KSr2Bi (Cmcm) by r2SCAN+rVV10 => formation energy -0.56 eV/atom
LiPtAsO5 (P-1), temperature: 300 by HSE06 => BTE-calculated κ_latt in the direction of easiest heat flow at room temperature (DFT-HSE06) 50.42 W m⁻¹ K⁻¹, average isotopically pure lattice thermal conductivity at room temperature (BTE, HSE06) 27.65 W m⁻¹ K⁻¹, relative weight of the four-phonon channel in the scattering of phonons that carry heat, from HSE06-based Boltzmann transport at room temperature 4.0 %, phonon mean free path at which the normalized cumulative κL reaches 0.5 (BTE with HSE06, T = 300 K) 92.3 nm, a-axis lattice thermal conductivity at room temperature (BTE, HSE06) 50.36 W m⁻¹ K⁻¹, lattice thermal conductivity along the b axis at room temperature from the Boltzmann transport equation with HSE06 31.88 W m⁻¹ K⁻¹
manganese aluminum oxide spinel (Fd-3m), temperature: 300 by Boltzmann equation in PET-OMat, on a structure that the potential relaxed and DFT didn't => average phonon linewidth-to-frequency ratio at room temperature from the Boltzmann transport equation with a machine-learned interatomic potential 1.55 %, relative coherence contribution to the lattice thermal conductivity at room temperature (BTE, machine-learned potential) 7.05 %, 4ph share of the total scattering rate of heat-carrying phonons at room temperature (phonon BTE with an ML potential) 3.2 %, MLIP-BTE mean free path Λ50 at 50% thermal conductivity accumulation at room temperature 34.2 nm
ordered Sr0.5Ca0.5In2SbAs (P21/m), (100) surface plane by r2SCAN+rVV10 => γ_surf 0.71 J m⁻²
Mg2SiSe4 (I-4) by r2SCAN+rVV10 => net spin moment 0.00 μB per atom
tetragonal lead monoxide by optB86b-vdW => net spin moment 0.00 μB per atom
Cs2Zn3Te4 (Ibam), (001) surface plane by r2SCAN (remark: may be polar) => γ_surf 0.69 J m⁻²
Sr7Y2O10 (R-3m) by r2SCAN+rVV10 => net spin moment 0.00 μB per atom
TiVO3 (R-3) by r2SCAN, at 300 K with vibrations => equilibrium volume at room temperature (r2SCAN + phonons) 10.38 Å3/atom
Cs3Nb2SbO6F6 (P2/c) by r2SCAN => shear modulus 46 GPa, E 115 GPa
AlSi2S (P-3m1), temperature: 300 by r2SCAN+D4 => κL along the highest-κ direction at room temperature (r2SCAN, BTE) 43.83 W m⁻¹ K⁻¹, average LTC at room temperature excluding isotope scattering, from r2SCAN Boltzmann transport calculations 30.82 W m⁻¹ K⁻¹, four-phonon contribution to the total scattering rate of heat-carrying phonons at room temperature (BTE, r2SCAN) 5.8 %, thermal-conductivity-weighted median phonon mean free path at room temperature from r2SCAN BTE calculations 79.2 nm, BTE-calculated LTC along the a axis at room temperature using r2SCAN 43.83 W m⁻¹ K⁻¹, lattice thermal conductivity along the b axis at room temperature (BTE, r2SCAN) 43.83 W m⁻¹ K⁻¹
CuAu3Ga2Al2Te8 (P-4) by HSE06 => formation energy -0.39 eV/atom
Be7B3 (Im-3m), (211) surface plane by r2SCAN (remark: perhaps lowered by a distortion) => γ_surf 0.93 J m⁻²
Rb2BaGeTe4 (P21212) by r2SCAN+rVV10 => crystallographic density Dx 4.67 g/cm³, formation energy with respect to competing phases 26 meV/atom, E_coh per atom 3.33 eV/atom
ordered Cd0.5Zn0.5Sb2 (P21/c) by strained cells' levels (r2SCAN, without spin-orbit coupling) => electron deformation potential 2.5 eV
NaAgIn2Se4 (P2/m) by perturbation theory (r2SCAN) => electronic dielectric constant supplied to AMSET 11.0
InGeSiAs (Pmn21) by r2SCAN+rVV10 => lowest Γ-point optical vibrational wavenumber 47 cm^-1, highest zone-centre vibrational frequency including the LO shift 399 cm^-1, dielectric factor 1/ε∞ − 1/ε0 in the Fröhlich coupling 0.0078
In3Se4 (Fd-3m) by r2SCAN => formation energy -0.62 eV/atom
Na2CaSi4 (R-3m) by r2SCAN+rVV10 => net spin moment 0.00 μB per atom
LiGa2Ge2 (I-42d) by r2SCAN with the coupling to phonons => electronic heat capacity coefficient γel (r2SCAN functional) 6.00 mJ/(mol K²)
CuMgVO4(OH) (P212121), temperature: 300 by r2SCAN => four-phonon contribution to the total scattering rate of heat-carrying phonons at room temperature (BTE, r2SCAN) 13.4 %, thermal-conductivity-weighted median phonon mean free path at room temperature from r2SCAN BTE calculations 6.9 nm
HgVO3 (P-1), (01-2) surface plane by r2SCAN => γ_surf 0.32 J m⁻²
Fe2Ga3N5 (I-4m2), temperature: 300, mass of: Fe, mass: 140.0 by Boltzmann equation in r2SCAN, with Fe's mass set to 140 => mean relative phonon linewidth at room temperature (BTE, r2SCAN, one element's mass changed) 0.24 %, relative coherence contribution to the lattice thermal conductivity at room temperature (BTE, r2SCAN, one element's mass changed) 0.18 %, Γ_4ph/Γ_total of heat-carrying phonons at room temperature (r2SCAN, BTE, mass of one element changed) 6.1 %, mean free path Λ50 at which the normalized cumulative κ_lat reaches 0.5 (r²SCAN BTE, one element's mass modified, T = 300 K) 157.0 nm
AgNbMo2Te6 (P63/mcm) by r2SCAN+rVV10 with the gap of HSE06, with independent particles => imaginary part of the film's refractive index at 365 nm 1.76, refractive index n of the film at 365 nm 3.61
Sr4Al6WO16 (I-4) by r2SCAN => net spin moment 0.00 μB per atom
thortveitite-type scandium disilicate by r2SCAN+rVV10 => formation energy -3.49 eV/atom
CuAu2TaTe4 (P-42m), temperature: 600, carriers: electrons, doping: 19 by r2SCAN => longitudinal elastic stiffness given to AMSET 57 GPa
KCuO (Cmcm) by HSE06 => calculated direct gap Eg^dir 2.40 eV
HfSe2S (P21/m), carriers: both by HSE06 => smallest HSE06 direct gap between the top two valence bands near the band edge 0.04 eV, HSE06-calculated contrast of electron vs. hole directions 54.9, heavier-carrier mean m* from HSE06 1.29 mₑ
Ta6AlSn (Pm-3), (201) surface plane by PBEsol => work function 4.25 eV
CsKIn2Sb8 (Pmn21) by r2SCAN+rVV10 => BTE-calculated LTC along the a axis at room temperature using r2SCAN 2.37 W m⁻¹ K⁻¹, lattice thermal conductivity along the b axis at room temperature (BTE, r2SCAN) 0.57 W m⁻¹ K⁻¹, phonon thermal conductivity along the c axis at room temperature from r2SCAN Boltzmann transport calculations 0.52 W m⁻¹ K⁻¹, thermal-conductivity-weighted median phonon mean free path at room temperature from r2SCAN BTE calculations 15.5 nm, average LTC at room temperature excluding isotope scattering, from r2SCAN Boltzmann transport calculations 1.16 W m⁻¹ K⁻¹, four-phonon contribution to the total scattering rate of heat-carrying phonons at room temperature (BTE, r2SCAN) 13.0 %
ScGaO3 (P63cm), temperature: 300 by HSE06 => BTE-calculated κ_latt in the direction of easiest heat flow at room temperature (DFT-HSE06) 12.12 W m⁻¹ K⁻¹, average isotopically pure lattice thermal conductivity at room temperature (BTE, HSE06) 12.08 W m⁻¹ K⁻¹, relative weight of the four-phonon channel in the scattering of phonons that carry heat, from HSE06-based Boltzmann transport at room temperature 3.9 %, phonon mean free path at which the normalized cumulative κL reaches 0.5 (BTE with HSE06, T = 300 K) 53.3 nm, a-axis lattice thermal conductivity at room temperature (BTE, HSE06) 11.77 W m⁻¹ K⁻¹, lattice thermal conductivity along the b axis at room temperature from the Boltzmann transport equation with HSE06 11.77 W m⁻¹ K⁻¹